Simulation summary

Formula & Space group & System & Method & Remark & Result & expt. \\
\hline
TaCu2Al(110) & P4/mmm, tetragonal & d_slab = 6.1 Å & hybrid DFT (HSE06) & - & calculated bandgap 0.0 eV & - \\
Ti8Ir2AgAu & I4/mmm, tetragonal & - & DFT (r2SCAN) & - & mean atomic volume 16 A^3/atom & - \\
AuAg4In(11-20) & P3m1, trigonal & d_slab = 7.4 Å & DFT (r2SCAN) & - & γ_surf 0.8 J m⁻² & - \\
Hf4MoWSi4 & P4/m, tetragonal & - & hybrid DFT (HSE06) & - & elastic Debye temperature θ_D 389.8 K & - \\
RhZn2Ga & P63/mmc & (0001) surface, 4.0 Å film & hybrid DFT (HSE06) & doubtful: it includes the strain energy of another functional's geometry & γ_surf 1.2 J m⁻² & - \\
Ag4Cd2SnGeS8 & Pm, monoclinic & - & hybrid DFT (HSE06) & - & average distance between Ge and its 4 nearest neighbours 2.231 Å; average distance between Sn and its 4 nearest neighbours 2.400 Å & - \\
BaSrCrO4 & P21/m & (010) surface, 8.7 Å film & hybrid DFT (HSE06) & - & average distance from each atom to its closest neighbor 1.974 Å; height difference between the highest and lowest nuclei in the film 8.146 Å; closest atom–atom distance 1.724 Å & - \\
SiBiTe3 & P-31m & sheet, 2 layers & HSE06+D3 & - & average distance from each atom to its closest neighbor 2.598 Å; distance between the outermost atomic planes 11.36 Å; mean spacing of neighbouring layers 7.394 Å & - \\
TiV3(001) & Cmcm, orthorhombic & d_slab = 6.3 Å & DFT (r2SCAN) & - & E_vac − E_F 4.7 eV & - \\
Pt(110) & I4/mmm, tetragonal & d_slab = 11.9 Å & WC & - & calculated bandgap 0.0 eV & bulk Pt (phase not stated): band gap = 0 eV (a metal, no gap) \\
NaNiO6I & P312 & neutral I interstitial, 27-atom cell & DFT (r2SCAN) & - & largest host-atom relaxation distance 2.794 Å & - \\
ordered Hf0.5Ti0.5Cr2 & F-43m, cubic & neutral Hf antisite on the Ti site, 24-atom supercell & WC & - & near-Fermi-level density of states (DOS, window half-width ≈ 0.4 eV) 0.713 states/eV per atom & - \\
AcZnAsO & P4/nmm, tetragonal & - & DFT (PBEsol) & - & elastic stiffness constant C33 89.63 GPa; elastic stiffness constant C44 29.24 GPa; Poisson's ratio ν_H in the Hill approximation 0.278; longitudinal wave speed c_L in a polycrystal 3.882 km s⁻¹; polycrystalline shear wave velocity 2.154 km s⁻¹; elastic Debye temperature θ_D 264.6 K & - \\
FeNb2S6 & C2/m, monoclinic & - & r2SCAN+rVV10 & - & mean atomic volume 19 A^3/atom & - \\
Mn2IrN & P-6m2 & (11-20) surface, 6.6 Å film & HSEsol & - & calculated bandgap 0.0 eV & - \\
Pd2P(111) & Fm-3m, cubic & d_slab = 9.8 Å & BEEF-vdW & - & E_vac − E_F 4.6 eV & - \\
CaAg2Ga(10-10) & R-3m, rhombohedral & d_slab = 5.2 Å & DFT (r2SCAN) & - & E_vac − E_F 3.2 eV & - \\
Zn3Al2Te6 & R3, rhombohedral & - & B3LYP & - & calculated largest gap near E_F 2.733 eV; calculated gap between the highest occupied and lowest unoccupied levels 2.733 eV & - \\
RuNi8(101) & I4/mmm, tetragonal & d_slab = 12.7 Å & DFT (PBEsol) & - & total magnetic moment per atom 0.6 μB/atom & - \\
ScBiSb2Se6 & Cm, monoclinic & free-standing 2D crystal, 2 ML & r2SCAN+D3(BJ) & - & cleaving energy 0.4 J m⁻² & - \\
Hf2TaSe6 & C2/m, monoclinic & - & rVV10 & - & E_form -1.1 eV atom⁻¹ & - \\
Pb4Sn4S7Se & Pm, monoclinic & neutral Pb-site vacancy (site 2 of 4), pure-element reservoirs, 32-atom supercell & hybrid DFT (HSE06) & doubtful: it includes the strain energy of another functional's geometry & formation enthalpy 1.1 eV & - \\
Ti4AlN3 & P63/mmc, hexagonal & - & MS1 & - & calculated gap between the highest occupied and lowest unoccupied levels 0.000 eV & - \\
Zn6S2Se3Te & P-4m2 & neutral Te-on-Se antisite (site 1 of 2), 24-atom cell & DFT (r2SCAN) & - & calculated largest gap near E_F 1.679 eV; calculated gap between the highest occupied and lowest unoccupied levels 1.679 eV & - \\